Computed values

HSE gives HfNi₂Ru₄Zn [#38] a V/N of 14 Å^3/atom.